Calculated properties

Boltzmann equation in r²SCAN run on trigonal BaZnO2 in P3_121, trigonal finished: coherence fraction κ_C/(κ_P + κ_C) at 300 K from r2SCAN BTE calculations = 9.00 %, r2SCAN Boltzmann-transport lattice thermal conductivity anisotropy (highest/lowest direction) at 300 K = 1.16, worst-direction phonon thermal conductivity k_ph at 300 K (Boltzmann transport, r2SCAN) = 2.70 W m-1 K-1, average frequency-normalised phonon linewidth at 300 K (Boltzmann transport, r2SCAN) = 3.20 %, Tr(κ_L)/3 (r2SCAN, T = 300 K) = 2.84 W m-1 K-1